DFT (LDA) run on ordered In₀.₂₅Al₀.₇₅Sb (Pmm2, no. 25), uniaxial strain ε = -1.6% along [100] finished: mean atomic volume = 29.7 A^3/atom
DFT-PBEsol run on Co1 Rb1 Se2 (I-4m2, no. 119) finished: mean atomic volume = 24.3 A^3/atom
WC run on Au1 Cd1 Ni2 (P4/mmm, no. 123), uniaxial strain ε = +1% along [100] finished: average DOS within approximately ±0.2 eV of the Fermi level = 0.957 states/eV per atom, Fermi velocity averaged over the Fermi surface = 2.909 10⁵ m/s
rev-vdW-DF2 run on Te1 Ti5 (C2/m, no. 12), at the lattice parameters of Zr₅Te finished: average DOS within approximately ±0.2 eV of the Fermi level = 1.553 states/eV per atom